Calculated properties

Crystal; Symmetry; Case; Functional; Computed band-gap energy [eV]; expt.
zirconium disulfide; -; 2D sheet, -0.75% uniaxial strain along the shortest lattice vector; LDA; 0.88; -
cubic strontium hafnate; Pm-3m; at 2 gigapascals; WC; 3.71; SrHfO3 (cubic perovskite, Pm-3m) at ambient pressure: band gap = 6.1 eV
layered perovskite Ti3Ag2La2O10; -; -; rVV10; 1.40; -
TaNbO4; Pmmm; +2.4% uniaxial strain along [010], other dimensions held; vdW-DF-C09; 0.00; -
tetragonal InAgLa2Sb4; P-4m2; -; LAK; 0.00; -
perovskite-type InSc3B; -; at 3 gigapascals; LAK; 0.00; -
ZnVCrO4; Imma; -; PBEsol; 0.00; -
tetragonal GaRbF4; I-4m2; cell parameters taken from CsGaF4; HSE06@PBE; 7.86; -